With r2SCAN+U, we obtain for trigonal KNpSnBr6 (P-31c, #163) a ⟨V_Bader⟩(K) of 23.5 Å^3, a ⟨V_Bader⟩(Np) of 22.3 Å^3, a ⟨V_Bader⟩(Sn) of 23.8 Å^3 and a ⟨V_Bader⟩(Br) of 44.5 Å^3.
Calculations on monoclinic In7GaO12 (C2/c, #15) with DFT (r2SCAN) yield a ⟨V_Bader⟩(In) of 12.3 Å^3, a ⟨V_Bader⟩(Ga) of 7.6 Å^3 and a ⟨V_Bader⟩(O) of 13.3 Å^3.
Calculations on trigonal Cs3Ge2Cl9 (P3m1, #156) with r2SCAN+rVV10 yield a ⟨V_Bader⟩(Cs) of 36.2 Å^3, a ⟨V_Bader⟩(Ge) of 13.1 Å^3 and a ⟨V_Bader⟩(Cl) of 30.5 Å^3.
Calculations on hexagonal AgAuZn (P6_3/mmc, #194) with DFT (r2SCAN) yield a ⟨V_Bader⟩(Ag) of 16.3 Å^3, a ⟨V_Bader⟩(Au) of 20.8 Å^3 and a ⟨V_Bader⟩(Zn) of 12.0 Å^3.
With DFT (r2SCAN), we obtain for tetragonal Ca2MgRh4Ga3 (P-4m2, #115) a ⟨V_Bader⟩(Ca) of 13.8 Å^3, a ⟨V_Bader⟩(Mg) of 6.2 Å^3, a ⟨V_Bader⟩(Rh) of 25.1 Å^3 and a ⟨V_Bader⟩(Ga) of 16.4 Å^3.
Calculations on tetragonal Mg2IrPt (P4/mmm, #123) with DFT (r2SCAN) yield a ⟨V_Bader⟩(Mg) of 4.9 Å^3, a ⟨V_Bader⟩(Ir) of 25.2 Å^3 and a ⟨V_Bader⟩(Pt) of 25.1 Å^3.
Calculations on tetragonal MgGa2Ge (P4/mmm, #123) with DFT (r2SCAN) yield a ⟨V_Bader⟩(Mg) of 6.2 Å^3, a ⟨V_Bader⟩(Ga) of 20.5 Å^3 and a ⟨V_Bader⟩(Ge) of 25.1 Å^3.
With r2SCAN+rVV10, we obtain for monoclinic GaTe (C2/m, #12) a ⟨V_Bader⟩(Ga) of 20.3 Å^3 and a ⟨V_Bader⟩(Te) of 44.6 Å^3.